DFT results

Crystal	Symmetry	System	Functional	Remark	E_form [eV/atom]	observed
GaAl2BAs4	Pmm2	-	LDA	-	-0.2	-
La2ZnVO6	P4/mmm	-	GGA-PBEsol	-	-2.7	-
AuCu3-type Pd3Sc	-	-	GGA-PBEsol	-	-0.9	-
ZrTiVN3	P-3m1	P-3m1 order with 33% unlike pairs	GGA-PBE	-	-1.4	-
Ti2MgNiO6	R3, no. 146	-	GGA-PBEsol	-	-2.6	-
Al2LuScO6	R3, no. 146	-	GGA-PBE	-	-3.2	-
ordered Cd0.5Zn0.5O	Pmc2_1, no. 26	-	LDA	-	-1.5	-
ordered Sn0.25Ge0.75	P-6m2, no. 187	-	MACE-MPA-0 (machine-learned potential)	-	0.0	-
AlTi4N3	P6_3/mmc, no. 194	-	optB88-vdW	doubtful: it includes the strain energy of another functional's geometry	-1.8	-
Ti2SrCaO6	Amm2, no. 38	-	GGA-PBEsol	doubtful: it includes the strain energy of another functional's geometry	-3.2	-
fluorite calcium difluoride	-	-	GGA-PBEsol	-	-4.0	formation enthalpy = -290.3 kcal/mol, or -4.196 eV/atom
InSc2N3	Immm, no. 71	-	PET-OMAD-S (machine-learned potential)	-	-1.3	-